DFT results

## hydrogenated amorphous silicon carbonitride (SiCN:H) with 21% H (modelled as Si46N32C26H28), reaction Si-H + NH3 → Si-NH2 + H2 of one molecule with one Si-H bond, at one 1.47 Å bond picked as typical, with the attacked Si bonded to 1 H, 2 N and 1 C, and the leaving H to 1 Si, in the product
r²SCAN+rVV10 results
remark: the glass is a bond-switching model
Si···N separation of the attacked centre and the guest molecule's N: 1.72 Å

## FSG dielectric (SiOF) with [F] = 7 at.% (Si36F8O68), reaction Si-F + NH3 → Si-NH2 + HF of one molecule with one Si-F bond, at one 1.58 Å bond picked for a low transition state, with the attacked Si bonded to F at 1.58, O at 1.60, O at 1.61 and O at 1.62 Å, and the leaving F to Si at 1.58 Å, the 1st of 2 such, in the product
r²SCAN+rVV10 results
remark: the glass is a bond-switching model
Si···N separation of the attacked centre and the guest molecule's N: 1.69 Å

## carbon-doped oxide (SiCOH) with one CH3 for every three Si (amorphous Si30C10O55H30 model), reaction Si-CH3 + NH3 → Si-NH2 + CH4 of one molecule with one Si-CH3 bond, product geometry after breaking one typical 1.83 Å bond that joined the target Si (neighbors: 3 O, 1 C) to the leaving C (neighbors: 3 H, 1 Si, angles to this bond 109°, 111° and 112°)
r²SCAN+rVV10 results
remark: the glass is a bond-switching model
Si···N separation of the attacked centre and the guest molecule's N: 1.69 Å

## hydrogenated silicon nitride glass (SiN:H, H atomic fraction 20%) represented by Si44N62H26, reaction Si-H + NH3 → Si-NH2 + H2 of one molecule with one Si-H bond, at one 1.48 Å bond picked as typical, with the attacked Si bonded to H at 1.48, N at 1.71, N at 1.75 and N at 1.75 Å, and the leaving H to 1 Si, in the product
r²SCAN+rVV10 results
remark: the glass is a bond-switching model
Si···N separation of the attacked centre and the guest molecule's N: 1.69 Å